| Crystal | Symmetry | Method | Result | expt. |
|---|---|---|---|---|
| Fe3TlTe3 | P63/m, no. 176 | r2SCAN+rVV10 | theoretical density 7.86 g/cc; decomposition energy ΔEd (compound minus competing phases) 37 meV/atom; crystal binding energy relative to isolated atoms 3.63 eV/atom; N(EF) 0.65 per eV per atom | - |
| CoAgTl2F6 | Fm-3m, no. 225 | r2SCAN+rVV10 | theoretical density 7.73 g/cc; decomposition energy ΔEd (compound minus competing phases) -23 meV/atom; crystal binding energy relative to isolated atoms 3.78 eV/atom | - |
| InVI3 | R-3 | r2SCAN+rVV10 | theoretical density 4.94 g/cc; crystal binding energy relative to isolated atoms 3.02 eV/atom | - |
| MgSr2PoO6 | R3, no. 146 | DFT (r2SCAN) | theoretical density 5.68 g/cc; decomposition energy ΔEd (compound minus competing phases) 87 meV/atom; crystal binding energy relative to isolated atoms 4.66 eV/atom | - |
| PdHoSb | F-43m, no. 216 | DFT (r2SCAN) | theoretical density 9.34 g/cc; decomposition energy ΔEd (compound minus competing phases) -158 meV/atom | - |
| Al5Co4Lu3 | Pm, no. 6 | DFT (r2SCAN) | theoretical density 7.83 g/cc; crystal binding energy relative to isolated atoms 4.51 eV/atom; N(EF) 0.601 per eV per atom | - |
| Na4NiOF4 | P4/nmm | r2SCAN+U | theoretical density 3.58 g/cc; decomposition energy ΔEd (compound minus competing phases) 58 meV/atom | - |
| CdI2-type cobalt dioxide | - | r2SCAN+U | theoretical density 4.80 g/cc; decomposition energy ΔEd (compound minus competing phases) 187 meV/atom | - |
| RbTl3Br2Cl2 | R-3m | r2SCAN+rVV10 | theoretical density 6.47 g/cc; decomposition energy ΔEd (compound minus competing phases) 13 meV/atom; crystal binding energy relative to isolated atoms 3.02 eV/atom | - |
| Mn7NaO12 | Im-3, no. 204 | DFT (r2SCAN) | theoretical density 5.13 g/cc; crystal binding energy relative to isolated atoms 4.96 eV/atom; N(EF) 0.20 per eV per atom | - |
| FeBa3N3 | P63/m, no. 176 | DFT (r2SCAN) | theoretical density 5.38 g/cc; N(EF) 0.07 per eV per atom | - |
| NiBe3Al2 | Cmcm | DFT-PBEsol | theoretical density 3.75 g/cc; N(EF) 0.18 per eV per atom | - |
| GaZnSc2 | Fm-3m, no. 225 | DFT (r2SCAN) | theoretical density 5.06 g/cc; decomposition energy ΔEd (compound minus competing phases) 2 meV/atom; crystal binding energy relative to isolated atoms 3.65 eV/atom; N(EF) 0.65 per eV per atom | - |
| strontium sulfide | Pm-3m, no. 221 | DFT (r2SCAN) | theoretical density 4.08 g/cc; crystal binding energy relative to isolated atoms 4.54 eV/atom | SrS (Fm-3m): cohesive energy 226 kcal/mol, or 4.9 eV per atom (298 K); SrS (NaCl type, Fm-3m): density 3.7 g/cm³ |
| Ag2BaSi2 | I4/mmm, no. 139 | DFT (r2SCAN) | theoretical density 6.24 g/cc; decomposition energy ΔEd (compound minus competing phases) 42 meV/atom; crystal binding energy relative to isolated atoms 3.69 eV/atom; N(EF) 0.35 per eV per atom | - |
| VZrSe4 | P2/m, no. 10 | DFT (r2SCAN) | theoretical density 5.26 g/cc; decomposition energy ΔEd (compound minus competing phases) 73 meV/atom; crystal binding energy relative to isolated atoms 4.57 eV/atom; N(EF) 0.25 per eV per atom | - |
| LaSe2 | P21/c | r2SCAN+rVV10 | theoretical density 6.33 g/cc; decomposition energy ΔEd (compound minus competing phases) -11 meV/atom; crystal binding energy relative to isolated atoms 5.25 eV/atom | - |
| lead phosphate | Cm, no. 8 | r2SCAN+rVV10 | theoretical density 7.75 g/cc; crystal binding energy relative to isolated atoms 5.12 eV/atom | Pb3(PO4)2 (low-temperature monoclinic, C2/c): density 7.43 g/cm³ (single crystal, X-ray density) |
| tetragonal lanthanum oxyfluoride | P4/nmm, no. 129 | r2SCAN+rVV10 | theoretical density 6.15 g/cc; crystal binding energy relative to isolated atoms 6.77 eV/atom | LaOF (CaF2 type, Fm-3m): density 6 g/cm³ (X-ray density from lattice constants, X-ray diffraction) |
| α-calcium pentafluoroaluminate | - | DFT (r2SCAN) | theoretical density 2.95 g/cc; decomposition energy ΔEd (compound minus competing phases) 5 meV/atom; crystal binding energy relative to isolated atoms 5.46 eV/atom | - |
| Al2Hg7Cl8 | P-1, no. 2 | r2SCAN+D4 | theoretical density 6.20 g/cc; decomposition energy ΔEd (compound minus competing phases) 6 meV/atom | - |
| AlCuKF6 | P4mm, no. 99 | DFT (r2SCAN) | theoretical density 3.40 g/cc; decomposition energy ΔEd (compound minus competing phases) 45 meV/atom; crystal binding energy relative to isolated atoms 4.52 eV/atom | - |
| lutetium(III) selenide | Pbcn, no. 60 | r2SCAN+rVV10 | theoretical density 7.55 g/cc; decomposition energy ΔEd (compound minus competing phases) 64 meV/atom; crystal binding energy relative to isolated atoms 5.49 eV/atom | - |
| SnPd2La2 | P4/mbm, no. 127 | DFT-PBE | theoretical density 8.07 g/cc; decomposition energy ΔEd (compound minus competing phases) -17 meV/atom; crystal binding energy relative to isolated atoms 4.72 eV/atom; N(EF) 0.60 per eV per atom | - |
| AuAgTl2S2 | C2/c, no. 15 | DFT (r2SCAN) | theoretical density 8.23 g/cc; decomposition energy ΔEd (compound minus competing phases) 23 meV/atom; crystal binding energy relative to isolated atoms 3.01 eV/atom | - |
| LiTiP2S6 | C2 | r2SCAN+rVV10 | theoretical density 2.55 g/cc; decomposition energy ΔEd (compound minus competing phases) 12 meV/atom; crystal binding energy relative to isolated atoms 4.06 eV/atom | - |
| TcMg2O4 | Imm2, no. 44 | DFT-PBE | theoretical density 4.50 g/cc; decomposition energy ΔEd (compound minus competing phases) 15 meV/atom; crystal binding energy relative to isolated atoms 5.35 eV/atom | - |
| KSb | P21/c, no. 14 | r2SCAN+D3 | theoretical density 3.58 g/cc; decomposition energy ΔEd (compound minus competing phases) -43 meV/atom | density 3.52 g/cm³ (X-ray) |
| Mn3CdO6 | R-3, no. 148 | r2SCAN+U | theoretical density 5.72 g/cc; decomposition energy ΔEd (compound minus competing phases) 40 meV/atom | - |
| SrEuS2O6 | Pm, no. 6 | DFT (r2SCAN) | theoretical density 4.73 g/cc; decomposition energy ΔEd (compound minus competing phases) 88 meV/atom; crystal binding energy relative to isolated atoms 5.02 eV/atom | - |
| Ho2CaTe4 | R-3m, no. 166 | DFT-PBE | theoretical density 5.89 g/cc | Ho2CaTe4 (rhombohedral): density 6.15 g/cm³ |
| β-tellurium trioxide | - | r2SCAN+D4 | theoretical density 6.40 g/cc; decomposition energy ΔEd (compound minus competing phases) -70 meV/atom | density 5.07 g/cm³ |